CuCl2(001), reaction Cu(CH3CN)2* + 2 Cl* → Cu vacancy + CuCl2(CH3CN)2(g) at a top Cu atom (originally bonded to 4 Cl), 1.67 nm² cell
functional: HSE06-D3(BJ)//r²SCAN+rVV10
remark: not checked against measurements; a lower magnetic state may exist; a state may be metastable; its electronic state is in doubt
ΔE_des of the etch product: 2.64 eV

α-AlF₃(011̄2) with one extra AlF₃ formula unit, reaction Al(Me2amd)* + 2 F* → AlF2(Me2amd)(g) (Me2amd = N,N'-dimethylacetamidinate) at the added Al atom (originally bonded to 5 F), 1.92 nm^2 surface supercell
functional: HSE06-D3(BJ)//r²SCAN+rVV10
remark: not checked against measurements; a state may be metastable
ΔE_des of the etch product: 2.74 eV